First-principles data

crystal	case	method	remark	result
Si3N4 (amorphous, 4.3 NH2 + 4.3 NH per nm²)	O atom (bonded to Ru, and to Si of the surface) of intact adsorbed RuO4, coverage 0.86 per nm²	r²SCAN+rVV10	one small patch, and a learned potential made the glass; the surface is metastable, as it has a lower form; a bond of the surface opens	bond length O-Ru 1.96 Å; bond length O-Si (to the surface) 1.66 Å; height above the adsorbate-free surface's top heavy atom 0.0 Å
Mo(110), with half a layer of O in threefold hollows (2×1)	O atom (in O4Ru; bonded to Ru) of reacted RuO4 (split into O3Ru (on Mo) and O (on Mo)), coverage 0.89 per nm²	r²SCAN+rVV10	other products may be lower	bond length O-Ru 1.65 Å; height above the adsorbate-free surface's top heavy atom 2.6 Å
Ru(0001), with a quarter layer of O in hcp hollows (2×2)	surface O atom (bonded to 3 Ru, and to Si of the adsorbate; 0.1 Å above the adsorbate-free surface's top heavy atom) beside intact adsorbed SiH2I2, coverage 0.99 per nm²	r²SCAN+rVV10	at best metastable, as a reacted form is lower	bond length O-Ru 2.10 Å; bond length O-Si (to the adsorbate) 1.81 Å